First-principles data

Within r2SCAN + spin-orbit coupling, CsK(H6TeO6)(SO4) [P21/c] is found to have a spin splitting ΔE$_{VB}$ of 0.00 meV, a valence-band spin-splitting constant of 0.00 eV Å, a spin splitting Δ$_{CB}$ of 0.00 meV and a spin-splitting coefficient α$_{CB}$ of 0.00 eV Å.